Calculated properties

rev-vdW-DF2 gives Sn2STe3 (P3m1) (at the lattice parameters of Mo2STe3) a computed band gap of 0.00 eV. PET-OMat-S (machine-learned potential) predicts that In8N7As (R3) has a polycrystalline shear modulus in the Voigt-Reuss-Hill approximation of 45.94 GPa, a Hill-averaged Young's modulus of 119.2 GPa, a C11 of 149.6 GPa, a C12 of 62.12 GPa, a C13 of 73.22 GPa and a C33 of 172.3 GPa. When GeBi2Te4 (hexagonal, R-3m) is measured, the density is 7.54 g/cm³ (experimental density). DFT (PBEsol) gives GeBi2Te4 (I-4m2) an a of 6.134 Å, a lattice parameter c of 12.05 Å, a calculated density of 7.332 g/cm3 and an average nearest-neighbor distance of 3.002 Å. r2SCAN meta-GGA predicts that Lu2GaAlO6 (Cm) has an average volume per atom of 11.7 Å³ per atom. RPBE+SOC gives CrTaC2 (P-6m2) a DOS within ~0.2 eV of E_F of 0.663 states/eV per atom and a mean Fermi velocity ⟨v_F⟩ of 3.504 10⁵ m/s. DFT-LDA gives ReMoS4 (P-3m1) (at p = 0.5 GPa) a DOS within ~0.4 eV of E_F of 0.430 states/eV per atom. DFT (PBE) predicts that AuSn8Sb (C222) has an a of 6.668 Å, a lattice constant b of 12.51 Å, a lattice parameter c of 6.792 Å, a calculated density of 7.435 g/cm3 and an average nearest-neighbor distance of 2.950 Å. In experiments on Ag2S (low-temperature monoclinic, P21/c), the band gap is 1.0 eV (298 K). DFT (PBEsol) predicts that Ag2S (Pn-3m) has a computed smallest direct gap of 1.641 eV. DFT (PBEsol) predicts that SnZrBa2O6 (P4/mmm) (-2% [001] uniaxial strain) has a CBM effective mass of 0.32 m_0. HSE06@PBE predicts that NbBi2LiO6 (Pm) (+3% isotropic strain within the (010) plane) has a computed smallest direct gap of 3.775 eV. As measured, GaSb (F-43m) has a band gap of 0.72 eV (sphalerite). LAK predicts that zinc-blende GaSb has a computed band gap of 0.18 eV. Experimentally, unstrained BaS (NaCl type, Fm-3m) has a band gap of 3.81 eV (single crystal, 2 K, indirect, X conduction band to Γ valence band). WC predicts that BaS (P6_3/mmc) (+1.6% [1-100] uniaxial strain) has a computed band gap of 2.24 eV.